DFT results

When monoclinic PbB2Cl8 [#15] is calculated with r²SCAN+rVV10, the mean Bader charge (Pb) is 1.37 e, the mean Bader charge (B) is 2.04 e and the mean Bader charge (Cl) is -0.68 e.
When rhombohedral Na4Np3ZrS8 [#166] is calculated with r2SCAN, the mean Bader charge (Na) is 0.87 e, the mean Bader charge (Np) is 1.83 e, the mean Bader charge (Zr) is 2.01 e and the mean Bader charge (S) is -1.37 e.
We ran r2SCAN on monoclinic Cs6Ti2O7 [#14] and found that its mean Bader charge (Cs) is 0.83 e, its mean Bader charge (Ti) is 2.15 e and its mean Bader charge (O) is -1.32 e.
We ran r²SCAN+U+rVV10 on triclinic Co5CrO12 [#2] and found that its mean Bader charge (Co) is 1.68 e, its mean Bader charge (Cr) is 2.10 e and its mean Bader charge (O) is -0.88 e.